Crystal & System & Method & Remark & Ligand uptake energy (negative = exothermic) [eV] \\
\hline
ZnF2(110) & reaction Zn* + en(g) → Zn(en)* (en = ethylenediamine) at a top Zn atom (originally bonded to 5 F), 1.65 nm² cell & r²SCAN+rVV10 & not checked against measurements & -3.09 \\
surface-fluorinated monoclinic HfO$_{2}$($\bar{1}$11) (F coverage: 18.3 atoms/nm²) & reaction HfCl3* + F* + SiCl4(g) → HfCl4* + SiFCl3(g) at a top Hf atom (originally bonded to 6 F; already out on the surface, 6.3 Å from its lattice site), restructured surface, 1.31 nm² supercell & RPBE//r²SCAN+rVV10 & not checked against measurements; a state may be metastable; includes a rearrangement of the surface; the surface has many rebuilt forms, and lower ones may exist; the surface is metastable, as it has a lower form & 0.92 \\
NiF2(110) & reaction Ni(Me2amd)* + F* + H(Me2amd)(g) → Ni(Me2amd)2* + HF(g) (Me2amd = N,N'-dimethylacetamidinate) at a top Ni atom (originally bonded to 5 F), 1.20 nm² cell & RPBE//r²SCAN+rVV10 & not checked against measurements; crowded by its periodic images & 2.19 \\
(01$\bar{1}$2) InF$_{3}$ & reaction In(dmae)2* + F* + Hdmae(g) → In(dmae)3* + HF(g) (dmae = 2-dimethylaminoethoxide) at a top In atom (originally bonded to 6 F), 1.17 nm^2 surface supercell & HSE06-D3(BJ)//r²SCAN+rVV10 & not checked against measurements; crowded by its periodic images & 0.30 \\
(0001) LaF$_{3}$ & reaction La(acnac)* + F* + Hacnac(g) → La(acnac)2* + HF(g) (acnac = 4-iminopent-2-en-2-olate) at a top La atom (originally bonded to 9 F), 1.33 nm^2 surface supercell & ωB97M-V//r²SCAN+rVV10 & not checked against measurements; a state may be metastable & 0.40 \\
(10$\bar{1}$0) LaCl$_{3}$ & reaction La* + SMe2(g) → La(SMe2)* at a top La atom (originally bonded to 8 Cl), 1.96 nm^2 surface supercell & RPBE//r²SCAN+rVV10 & not checked against measurements & -0.24 \\
clean NiO(100) & reaction NiCl2(py)* + pyridine(g) → NiCl2(py)2* (py = pyridine) at a top Ni atom (originally bonded to 5 O), 1.38 nm^2 surface supercell & HSE06-D3(BJ)//r²SCAN+rVV10 & not checked against measurements & -0.53 \\
(100) AgCl & reaction Ag(py)* + pyridine(g) → Ag(py)2* (py = pyridine) at a top Ag atom (originally bonded to 4 Cl), 1.81 nm^2 surface supercell & HSE06-D3(BJ)//r²SCAN+rVV10 & not checked against measurements; a state may be metastable; the whole slab distorted, so it may not be the real surface & -0.80 \\
m-HfO$_{2}$($\bar{1}$11) chlorinated to 9.2 Cl per nm² & reaction Hf(OiPr)3* + Cl* + iPrOH(g) → Hf(OiPr)4* + HCl(g) at a top Hf atom (originally bonded to 4 O and 3 Cl), 1.31 nm^2 surface supercell & RPBE//r²SCAN+rVV10 & not checked against measurements; a state may be metastable; includes the strain of a crowded layer; may include a rearrangement of the surface & 1.29 \\
β-ZrF$_{4}$(100) with one extra ZrF$_{4}$ unit & reaction Zr(NMe2)2* + F* + Ga(NMe2)3(g) → Zr(NMe2)3* + GaF(NMe2)2(g) at the added Zr atom (originally bonded to 6 F), 1.54 nm^2 surface supercell & rev-vdW-DF2//r²SCAN+rVV10 & not checked against measurements; a state may be metastable & -0.25 \\
(100) facet of δ-ZnCl$_{2}$ & reaction Zn* + SMe2(g) → Zn(SMe2)* at a top Zn atom (originally bonded to 4 Cl), 1.82 nm^2 surface supercell & ωB97M-V//r²SCAN+rVV10 & not checked against measurements & -0.72 \\
fluorinated bixbyite Y2O3(111), with 3.1 F per nm² & reaction Y* + F* + SiI4(g) → YI* + SiFI3(g) at a top Y atom (originally bonded to 3 O and 3 F), 1.94 nm² cell & ωB97M-V//r²SCAN+rVV10 & not checked against measurements; a state may be metastable & -0.54 \\